We ran RPBE//rev-vdW-DF2 on CH3OH* dissociation into CH3* and OH* on Ir(111) with 7.8 preadsorbed CO per nm² (1.03 nm² cell) (remark: not checked against measurements; the layer rearranges into a higher form than its reference, and a lower one may exist) and found that its reaction energy (each species adsorbed separately) is 0.56 eV.
When vanadium at the magnesium position in B1 MgO (charge +3, atom: O with 1 V at 1.90 Å and 5 Mg at 2.16 to 2.40 Å, 1.9 Å from the defect) is calculated with HSE06 ΔSCF on r2SCAN geometries (remark: such values missed their lab check), the core-level O 1s binding-energy shift (relative to the perfect crystal) is 2.04 eV.
We ran HSE06 on r2SCAN geometries on substitutionally Hf-doped MgZnO2 (Pmc21, 12.5% of Mg sites, 2.6×10²¹ cm⁻³) (ordered alloy, periodic array of neutral dopants, at the undoped r2SCAN lattice, site symmetry m, no spin-orbit coupling) (remark: not checked against measurements) and found that its calculated band gap of the undoped host is 3.845 eV.
When CH3 adsorbed on Ru(0001) precovered with 1.9 chd per nm² (1.59 nm² cell, chd: 1,3-cyclohexadiene) is calculated with r2SCAN+rVV10//rev-vdW-DF2 (remark: the same calculation in rev-vdW-DF2 missed its lab check on clean surfaces), the adsorption energy (negative if bound) is -2.26 eV.
We ran DD-r2SCAN on palladium on a lattice site in diamond-cubic Ge (in its lowest form at each charge) (remark: the spin is unsure) and found that its transition level above valence band (+1/0) is 0.09 eV, its pressure coefficient of the transition level's height above the valence band (+1/0) is -8 meV/GPa and its pressure coefficient of the transition level's depth below the conduction band (+1/0) is 56 meV/GPa.
We ran PBEsol ΔSCF on r2SCAN+rVV10 geometries on an F atom (bonded to C, and to Zr of the surface) of intact adsorbed CHF3 on bare monoclinic ZrO2(-111) (coverage 0.75 per nm²) (remark: not checked against measurements) and found that its core-level F 1s binding-energy shift (relative to F bonded to C in gaseous CHF3) is -0.91 eV.
We ran r2SCAN-D4//ωB97X-D3(BJ) on the reactant complex of the gas-phase oxidative addition Rh(hfac)(CO) + SiH2Cl2 → RhH(SiHCl2)(hfac)(CO) (singlet; hfac: hexafluoroacetylacetonate) (remark: not checked against measurements) and found that its enthalpy at 298 K relative to the separated reactants is -130.1 kJ/mol.
When SiBrCH3* dissociation to CH3* and SiBr* on the Si termination of ZrSi2(021) (c < a < b setting) is calculated with harmonic transition-state theory on rev-vdW-DF2 (remark: this method missed its lab check on barriers), the log10 of the forward rate constant in s⁻¹ (200 °C) is -1.8, the log10 of the forward rate constant in s⁻¹ (300 °C) is 0.7, the log10 of the forward rate constant in s⁻¹ (400 °C) is 2.4 and the log10 of the backward rate constant in s⁻¹ (300 °C, per site at unit coverages) is -4.1.
We ran DD-PBE0 on HSE06 geometries on Mg on Hf's site next to W on Hf's site in monoclinic HfO2 (P21/c) (charge -2, spin 1, about C1 symmetry, nucleus: O with 1 Hf at 1.99 Å, 1 W at 2.00 Å and 1 Mg at 2.03 Å, 2.0 Å from the atom with the most spin) and found that its isotropic ¹⁷O hyperfine coupling a is -0.59 MHz, its axial ¹⁷O hyperfine coupling b (A∥ = a + 2b) is -2.37 MHz, its quadrupole coupling eQVzz/h of ¹⁷O is -2.39 MHz and its net spin on the atom (in its Voronoi cell) is 0.051 electrons.
When the gas-phase PtF6 + TiCl4 ligand-exchange product complex before dissociation into PtClF5 and TiCl3F (triplet) is calculated with ωB97X-D3(BJ), the Pt-F distance (bond that the reaction breaks) is 3.65 Å, the Pt-F Mayer bond order (bond that the reaction breaks) is 0.00, the Ti-Cl distance (bond that the reaction breaks) is 3.95 Å, the Ti-Cl Mayer bond order (bond that the reaction breaks) is 0.00, the Pt-Cl distance (bond that the reaction forms) is 2.22 Å and the Pt-Cl Mayer bond order (bond that the reaction forms) is 0.94.
We ran ωB97X-D3(BJ) on gaseous Cu(MeCp)2 (name: bis(methylcyclopentadienyl)copper) and found that its Hirshfeld charge on the Cu atom is 0.48 e, its least positive Hirshfeld charge on one methylcyclopentadienyl ligand is -0.29 e, its most positive Hirshfeld charge on one methylcyclopentadienyl ligand is -0.18 e, its Hirshfeld spin population on the Cu atom is 0.30, its lowest Hirshfeld spin population on one methylcyclopentadienyl ligand is 0.22 and its highest Hirshfeld spin population on one methylcyclopentadienyl ligand is 0.48.
When an O atom (bonded to 2 Si at 1.59 to 1.63 Å with an angle of 143°; 3.9 Å from the defect's centre; 0.2 Å into the Si from the interface) at C on Si's site with added H (charge -1; 3.8 Å into the Si from the interface) in a stack of SiO2/Si(001) is calculated with HSE06 ΔSCF (remark: atoms' shifts narrowly missed their lab check; one small model of the interface; includes this model's interface dipole), the core-level O 1s binding-energy shift (relative to the mean line inside the amorphous SiO2 without the defect) is -1.65 eV.
When the bound S–vacancy pair, with the vacancy on the O site, in IrO2 (P42/mnm) (S next to 3 Ir and 1 O, including the vacancy's formation, S taken from H2S with release of H2, removed O referred to the pure element) is calculated with r2SCAN+rVV10 on rescaled r2SCAN geometries (remark: not checked against measurements), the solution energy (without zero-point energy) is 2.60 eV and the solution energy (with zero-point energy from r2SCAN) is 2.55 eV.
When technetium at the tin position in rutile O2Sn (charge +1, spin 1, about C2h symmetry, nucleus: Sn with 6 O at 2.05 to 2.13 Å, 3.74 Å from the atom with the most spin, mean of 2 alike) is calculated with HSE06 hybrid DFT (remark: the isotropic part lacks core polarization), the principal ¹¹⁹Sn hyperfine value (smallest in size) is -39.4 MHz, the principal ¹¹⁹Sn hyperfine value (middle in size) is -39.7 MHz and the principal ¹¹⁹Sn hyperfine value (largest in size) is -47.2 MHz.
We ran r2SCAN+rVV10 on the band of the O-H stretch of weakly hydrogen-bonded OH bonded to Si (one mode per cell) at the reacting site before the step O-SiMe3* + ZrCp(NMe2)3 → O-Zr(C5H5)(NMe2)2* + SiMe3(NMe2) (earlier: SiMe3(NMe2) binds at O-H and loses NMe2 as HNMe2) on OH-terminated α-cristobalite SiO2(101) with 4.9 single Si-OH groups per nm² (1.6 nm² cell) (remark: such values missed their lab check in r2SCAN+rVV10) and found that its harmonic wavenumber is 3695 cm-1 and its harmonic wavenumber with D in place of H is 2691 cm-1.
When the reaction SiH3N(CH3)2* → N(CH3)2* + SiH3* on Si-terminated C54-TiSi2(111) precovered with 5.9 I per nm² (1.36 nm² cell) is calculated with rev-vdW-DF2 (remark: this method missed its lab check on clean surfaces' barriers; the layer has a lower arrangement that the search missed; the surface itself rearranges; any barrier to entering the layer is left out), the energy of the transition state relative to the gas-phase reactant is 0.05 eV.
We ran RPBE//rev-vdW-DF2 on adsorbed SiH2I2 on the mixed Ru/Si-terminated (110) surface of CsCl-type RuSi with a precoverage of 5.1 I atoms per nm² (0.97 nm² cell) (remark: the same calculation in rev-vdW-DF2 missed its lab check on clean surfaces; it may split as it lands; it binds differently on the clean surface) and found that its change in adsorption energy from the clean surface (positive if weaker) is 1.75 eV.
We ran ωB97M-V/SMD//B3LYP-D4 with no outer waters on aqueous [InI2(H2O)4]⁺ (distorted octahedral, singlet) and found that its HOMO energy is -9.203 eV, its LUMO energy (may be a diffuse state) is -0.344 eV, its continuum solvation energy is -409.0 kJ/mol and its dipole moment (about the center of mass) is 22.00 D.
When gaseous Te(NCO)2 (name: bis(isocyanato)tellurium) is calculated with binary-encounter-Bethe (BEB) theory on G0W0 levels//ωB97X-D3(BJ) (remark: not checked against measurements), the total electron-impact ionization cross section at 70 eV is 13.6 Å², the total electron-impact ionization cross section at 100 eV is 13.5 Å², the total electron-impact ionization cross section at 200 eV is 11.0 Å², the total electron-impact ionization cross section at 500 eV is 6.65 Å² and the total electron-impact ionization cross section at 1000 eV is 4.08 Å².
We ran r2SCAN with semicore states on an O atom (bonded to 2 In and 2 Zn at 2.01 to 2.24 Å) in amorphous In-Zn-O with In:Zn = 1:2 (defect-free, quenched sample 3) (remark: such values missed their lab check; a learned potential made the glass) and found that its quadrupole coupling C_Q of ¹⁷O is -1.39 MHz.
When the reaction Al(CH3)2Cl* → Al(CH3)Cl* + CH3* on Al-terminated θ-CuAl2(001) precovered with 8.2 Cl per nm² (1.46 nm² cell) is calculated with RPBE//rev-vdW-DF2 (remark: the surface itself rearranges; the layer rearranges into a higher form than its reference, and a lower one may exist; only an estimate, as no saddle converged; it binds differently on the clean surface), the energy of the transition state less that on the clean surface, both relative to the gas is 3.66 eV.
We ran DD-RSH-CAM on interstitial Ni in YAG (Y3Al5O12) (Ia-3d) (remark: a lower state may be missing; this method missed its lab check on levels) and found that its zero phonon line (hole capture at charge +1) is 5.61 eV, its relaxation energy (hole capture at charge +1) is 2.20 eV, its mean phonon energy (hole capture at charge +1) is 54 meV, its classical barrier to nonradiative capture (hole capture at charge +1) is 1.32 eV, its emission peak if radiative (hole capture at charge +1) is 3.41 eV and its emission width at 300 K (hole capture at charge +1) is 0.92 eV.
When an In atom (bonded to 6 O; to 5 O without the defect; 2.84 Å from the defect) at two interstitial H from a split H2 (charge 0; as one H on metal and a hydroxyl; the metals nearest to either H are In at 1.9 Å, In at 2.0 Å, In at 2.5 Å, In at 2.6 Å and In at 2.7 Å) in amorphous 10:1:1 indium-gallium-zinc oxide is calculated with LAK on r2SCAN geometries (remark: such values missed their lab check, which had only other elements; a learned potential made the glass), the quadrupole coupling C_Q of ¹¹⁵In is 303 MHz.
When the reactant complex of the gas-phase protonolysis Pt(acac)2 + (CH3)3CNH2 → Pt((CH3)3CNH)(acac) + Hacac (singlet; Hacac: acetylacetone (enol), acac: acetylacetonate) is calculated with PBE0-D3(BJ)//ωB97X-D3(BJ) (remark: not checked against measurements), the enthalpy at 298 K relative to the separated reactants is -30.7 kJ/mol.
We ran HSE06 hybrid DFT on a titanium–carbon defect pair (Ti_Si–C_i) in 4H-CSi (P63mc) (4H polytype, charge -1, spin 1/2, on the quasi-cubic site of Si, about Cs symmetry, nucleus: Si with 4 C at 1.71 to 1.87 Å, 1.71 Å from the atom with the most spin) (remark: the isotropic part lacks core polarization) and found that its principal ²⁹Si hyperfine value (smallest in size) is 24.3 MHz, its principal ²⁹Si hyperfine value (middle in size) is 24.4 MHz and its principal ²⁹Si hyperfine value (largest in size) is 26.3 MHz.
We ran DD-r2SCAN on nitrogen at the oxygen position in hexagonal La2O3 (P-3m1) (net spin 0 μB at charge +1 and 1 μB at charge 0, in a metastable form at charge +1) (remark: one charge is never the lowest (negative U); the host itself traps this carrier about as well) and found that its transition level above valence band (+1/0) is 1.90 eV and its transition level below conduction band (+1/0) is 4.13 eV.
We ran PBEsol on r2SCAN geometries on an additional vanadium atom in the amorphous Ru72B28 matrix (relaxed from the largest voids, mean over sites) (remark: the same calculation in r2SCAN missed its lab check; a learned potential made the glass; single hops understate the barrier to diffusion) and found that its barrier of the easiest single hop is 1.78 eV.
When Co(tmeda)Cl2 adsorbed on Co/Si-terminated CoSi(100) precovered with 5.1 CH3 per nm² (1.56 nm² cell, tmeda: tetramethylethylenediamine) is calculated with RPBE//rev-vdW-DF2 (remark: the same calculation in rev-vdW-DF2 missed its lab check on clean surfaces), the adsorption energy (negative if bound) is 0.46 eV and the change in adsorption energy from the clean surface (positive if weaker) is 1.60 eV.
When an O atom (bonded to 2 In and 2 Zn; to 1 In and 2 Zn without the defect; 3.32 Å from the defect) at interstitial H (charge -1; as a hydroxyl; nearest metals Zn at 2.4 Å, Zn at 2.5 Å, Zn at 2.8 Å, Zn at 2.8 Å and Zn at 2.8 Å) in amorphous In-Zn-O with In:Zn = 1:1 is calculated with r2SCAN meta-GGA (remark: such values missed their lab check; a learned potential made the glass; it may ionize in a larger cell; metals trap two of the electrons, and in HSE06 such forms are almost never as stable as charge +1; the sign means little, as η is near 1), the quadrupole coupling C_Q of ¹⁷O is 2.37 MHz and the field-gradient asymmetry η is 0.99.
When the transition state of the gas-phase protolysis Mo(OH)3F3 + H2O → Mo(OH)4F2 + HF (singlet path) is calculated with ωB97X-D3(BJ), the Mo-F distance (breaking bond) is 2.46 Å, the Mo-F Mayer bond order (breaking bond) is 0.33, the H-O distance (breaking bond) is 1.43 Å, the H-O Mayer bond order (breaking bond) is 0.22, the Mo-O distance (forming bond) is 2.06 Å and the Mo-O Mayer bond order (forming bond) is 0.73.
We ran HSE06 hybrid DFT on a germanium–sulfur defect pair (Ge_Si–S_Si) in diamond cubic Si (net spin 1 μB at charge +1 and 0 μB at charge 0) (remark: such energies were too low in their lab check) and found that its vertical emission energy if radiative (electron capture at charge +1) is 0.14 eV, its vertical photoionization energy (electron release from charge 0) is 0.21 eV, its vertical emission energy if radiative (hole capture at charge 0) is 0.93 eV and its vertical photoionization energy (hole release from charge +1) is 1.00 eV.
We ran LAK on r2SCAN geometries on a hydroxyl's H at interstitial H (charge -1; with two electrons trapped on metals) in amorphous In-Ga-O with In:Ga = 3:1 (remark: such values missed their lab check, which had only other elements; a learned potential made the glass; most sites may ionize in a larger cell; some sites aren't minima in HSE06; some sites include a lasting rearrangement of the glass; most sites are probably less stable than at charge +1) and found that its size of the quadrupole coupling C_Q of ²H (mean over the 9 sites where its O is bonded to 3 In) is 0.198 MHz and its size of the quadrupole coupling C_Q of ²H (mean over the 4 sites where its O is bonded to 1 In and 1 Ga) is 0.209 MHz.